First-principles data

Compound  System  Method  Remark  Result
Ge(100)-(2×1):OH,H with one OH and one H per dimer and the OH groups aligned along one side of the row  reaction O-H* + SiCl4 → O-SiCl3* + HCl (first ligand exchange), lateral cell area of 1.28 nm²  transition-state theory on HSE06-D3(BJ)//r2SCAN+rVV10  r2SCAN+rVV10 missed its lab check on barriers  log10 of the rate in s⁻¹ per unoccupied site for gas-phase reactant at 1 Torr crossing the barrier at 100 °C 3.6; log10 of the rate in s⁻¹ per unoccupied site for gas-phase reactant at 1 Torr crossing the barrier at 200 °C 3.0; log10 of the rate in s⁻¹ per unoccupied site for gas-phase reactant at 1 Torr crossing the barrier at 300 °C 2.7; log10 of the rate in s⁻¹ per unoccupied site for gas-phase reactant at 1 Torr crossing the barrier at 400 °C 2.4; log10[k(100 °C)/s⁻¹], starting from the adsorbed state 8.6; log10[k(200 °C)/s⁻¹], starting from the adsorbed state 9.6
α-cristobalite SiO₂(101) surface with 4.9 single silanol groups/nm²  reaction O-GaEt2* + H2 → O-GaHEt* + C2H6 (co-reactant's ligand exchange; following O-H* + GaEt3 → O-GaEt2* + C2H6; the grafted Ga is bonded to one O and one OH of the surface), lateral cell size 1.63 nm²  transition-state theory on RPBE//r2SCAN+rVV10  r2SCAN+rVV10 missed its lab check on barriers  log10 of the gas-surface reaction rate per available site (s⁻¹) at a reactant partial pressure of 1 Torr and 100 °C -18.2; log10 of the gas-surface reaction rate per available site (s⁻¹) at a reactant partial pressure of 1 Torr and 200 °C -13.4; log10 of the gas-surface reaction rate per available site (s⁻¹) at a reactant partial pressure of 1 Torr and 300 °C -10.3; log10 of the gas-surface reaction rate per available site (s⁻¹) at a reactant partial pressure of 1 Torr and 400 °C -8.1